Computed values

Crystal	Symmetry	Method	Result
NaYb(BH4)4	C2/c	r2SCAN	magnetic moment at the Yb site 0.90 μB
Ag₅Mn₂Cl₁₂	C2/m	r2SCAN+U	magnetic moment at the Mn site 4.41 μB
CaY₁₂Ni₆	Im-3	r2SCAN	magnetic moment at the Ca site 0.12 μB
EuCl₃	P2₁/m	r2SCAN+rVV10	magnetic moment at the Eu site 6.24 μB
La₂Ni₃IrSn₄	P-4m2	r2SCAN	magnetic moment at the Ir site 0.22 μB
ScRu₂	Fd-3m	r2SCAN	magnetic moment at the Sc site -0.07 μB; magnetic moment at the Ru site 0.20 μB
CeVOTe₂	C2/m	r2SCAN	magnetic moment at the Ce site 0.80 μB
Y₃FeNi₈	R-3m	r2SCAN	magnetic moment at the Fe site 2.82 μB
Ce₄TiO₄S₄	C2/m	r2SCAN	magnetic moment at the Ti site 0.29 μB
Ni₈Ir₂Ga	C2/m	r2SCAN	magnetic moment at the Ir site 0.50 μB; magnetic moment at the Ga site -0.03 μB
FeGa₅	I4/mcm	r2SCAN	magnetic moment at the Fe site 1.78 μB
CuCo₂FeCr₈S₁₆	R3m	r2SCAN	magnetic moment at the Cu site -0.09 μB; magnetic moment at the Fe site -3.46 μB
ScWFe₄	F-43m	r2SCAN	magnetic moment at the Sc site -0.34 μB; magnetic moment at the W site -0.73 μB; magnetic moment at the Fe site 2.44 μB
WP2O7	P21	r2SCAN+U	magnetic moment at the W site 0.96 μB
Mn₂HfTiO₆	R3	r2SCAN+U	magnetic moment at the Ti site 0.03 μB
EuCr₂F₁₂	P-1	r2SCAN+U+rVV10	magnetic moment at the Eu site 6.00 μB
Ca8Zn2P	C2/m	r2SCAN	magnetic moment at the Zn site 0.04 μB; magnetic moment at the P site 0.03 μB
CeNi2Si2	I4/mmm	r2SCAN	magnetic moment at the Ce site 0.51 μB
SrCmVO₄	Aem2	r2SCAN+U	Cm local moment mCm 6.30 μB; magnetic moment at the V site -1.46 μB
C₈H₁₆Cl₂CuHg₂N₈	P-1	r2SCAN+rVV10	magnetic moment at the Cu site 0.62 μB
HfVFe	Imma	r2SCAN	magnetic moment at the Hf site -0.17 μB; magnetic moment at the V site -0.95 μB; magnetic moment at the Fe site 2.06 μB
RbSrUCl₆	P-31c	r2SCAN+U	magnetic moment at the U site 2.72 μB
Li₃Ni₃FeO₈	P-1	r2SCAN+U	magnetic moment at the Fe site 3.98 μB
Gd₂Al	Pnma	r2SCAN	magnetic moment at the Al site -0.16 μB
Li2U2ZrS6	C2/m	r2SCAN	magnetic moment at the U site 2.39 μB; magnetic moment at the Zr site 0.23 μB
Cs2OsBr6	Fm-3m	r2SCAN+rVV10	magnetic moment at the Os site 1.29 μB; magnetic moment at the Br site 0.04 μB
YTi₄Co₅	P4/mmm	r2SCAN	magnetic moment at the Y site -0.13 μB
MnPd₄Au₃	I4/mmm	r2SCAN	magnetic moment at the Mn site 4.24 μB; magnetic moment at the Pd site 0.10 μB
La₂MgRuO₆	R-3	r2SCAN	magnetic moment at the Ru site 1.15 μB; magnetic moment at the O site 0.07 μB
K₂LiCu₂Cl₆	C2/m	r2SCAN+U+rVV10	magnetic moment at the Cu site 0.29 μB
CrFe14Zn	Cmmm	r2SCAN	magnetic moment at the Cr site -2.74 μB; magnetic moment at the Zn site -0.07 μB
Co₂ZrGe	Fm-3m	r2SCAN	magnetic moment at the Co site 1.21 μB; magnetic moment at the Zr site -0.15 μB; magnetic moment at the Ge site 0.04 μB